Calculated properties

Y2Rh2Sn [C2/c] / DFT (r2SCAN) / field gradient Vzz (Y): 5.35 ×10²¹ V/m² / field gradient's asymmetry (Y): 0.89 / field gradient Vzz (Rh): 10.2 ×10²¹ V/m² / field gradient's asymmetry (Rh): 0.73 / field gradient Vzz (Sn): -7.51 ×10²¹ V/m² / field gradient's asymmetry (Sn): 0.38
RbTaSiS5 [P-1, no. 2] / r2SCAN+rVV10 / distance to the next valence band: 0.05 eV
Ti4GaC2Bi [P-6m2, no. 187] / DFT (r2SCAN) / colour CIELAB (L*): 76 / colour CIELAB (a*): 3 / colour CIELAB (b*): 9 / colour CIELAB (C*): 9
PbGa2Sb2O7 [R32, no. 155] / r2SCAN shifted to the HSE06 gap / refractive index at long wavelengths: 1.97 / electronic permittivity: 3.89 / refractive index at 589 nm: 2.03 / birefringence at long wavelengths: 0.067 / birefringence at 589 nm: 0.077 / Abbe number: 22
wurtz-stannite AgCd2GaSe4 [Pmn21] / r2SCAN+rVV10 / shear modulus: 15.3 GPa / Young's modulus: 42.1 GPa / Poisson ratio: 0.38 / density: 5.64 g/cm³ / hydrostatic bulk modulus: 56.3 GPa / universal anisotropy index: 0.24 [observed: AgCd2GaSe4 (orthorhombic wurtzite superstructure): density 5.763 g/cm³ (calculated from lattice parameters)]
SrMg2AuZn [I4mm, no. 107] / DFT (r2SCAN) / colour CIELAB (L*): 88 / colour CIELAB (a*): 1 / colour CIELAB (b*): 1 / colour CIELAB (C*): 1
Ca2NiP [Amm2, no. 38] / DFT (r2SCAN) / wavelength (dip in reflectance): 410 nm / reflectance (dip in reflectance): 27 %
Ba2GaGe [Amm2, no. 38] / DFT (r2SCAN) / log moment slope with log volume: -0.11 / hydrostatic bulk modulus: 27.8 GPa